Simulation summary

According to r2SCAN, CsScTe2 (space group Ama2) (remark: without LO-TO splitting) has a top zone-centre optical mode of 317 cm⁻¹.

At the optB88-vdW level, BaPbI (space group R-3m) (+1% uniaxial strain along [11-20]) shows a calculated energy gap of 0.00 eV.

According to GLLB-SC, Sn2Pb2S2TeSe (space group Pm) (+1.2% uniaxial strain along [100]) has a calculated minimum direct band gap of 1.457 eV.

According to r2SCAN+SOC, Ge5SSeTe3 (space group Cm) (-1% biaxial strain parallel to (001)) has a strain-induced change in total energy of 0.867 meV/atom and an average in-plane normal stress (+ tensile, − compressive) of -0.547 GPa.

At the SCAN level, tetragonal Al$_2$NiRh (space group P4/mmm) shows an electronic DOS in a window of about ±0.2 eV centered on the Fermi energy of 0.536 states/eV per atom and an average Fermi velocity of 4.821 10⁵ m/s.

According to HISS+SOC, rhombohedral Ge$_4$Si$_3$Sn (space group R3m) has a calculated energy gap of 0.51 eV.

According to HSE06, cubic SSeTa$_6$ (space group Pm$\bar{3}$) has a ΔH$_f$ of 0.00 eV/atom.

According to HSE06, orthorhombic Au$_4$Cs$_2$KRbSe$_4$ (space group Imm2) (-2% [100] uniaxial strain) has a calculated energy gap of 2.58 eV.

According to PBEsol, tetragonal lithium tetrachlorogallate (space group I$\bar{4}$) has a ΔH$_f$ of -1.42 eV/atom.

At the WC level, NiAs-type BiRh (remark: without LO-TO splitting) shows a top zone-centre optical mode of 198 cm⁻¹.

Experimentally, TiO2 (anatase, I41/amd) at ambient pressure has a band gap of 3.2 eV (bulk value). According to GFN1-xTB (tight binding), ramsdellite titanium dioxide (space group Pnma) (10 GPa) has a calculated energy gap of 1.86 eV.

According to r2SCAN, cubic CMg$_2$OSc$_6$ (space group Fm$\bar{3}$m) has a ΔH$_f$ of -0.92 eV/atom.

At the PET-OMat-S (machine-learned potential) level, B20 manganese monosilicide (space group P2$_1$3) shows a lowest zone-center optical phonon frequency (negative if imaginary) of 195.4 cm⁻¹.

According to r2SCAN, tetragonal Ag$_2$MgSe$_4$Sn (space group I$\bar{4}$2m) has a reciprocal of the direction-averaged inverse hole effective mass of 0.240 m₀.

According to r2SCAN, monoclinic As$_3$Ga$_2$In$_2$N (space group Cm) has a mass density of 5.759 g/cm^3, a mean distance to the closest neighbouring atom of 2.268 angstrom, a lattice constant a of 12.90 angstrom, a b-axis length of 3.976 angstrom, a c of 6.933 angstrom and a conventional unit cell angle β of 99.67 deg.

Experiment gives Ag2CdSe4Sn (orthorhombic, Cmc21) a formation enthalpy of -300.8 kJ/mol (298 K, EMF). According to r2SCAN+rVV10, stannite Ag$_2$CdSe$_4$Sn has a ΔH$_f$ of -0.38 eV/atom.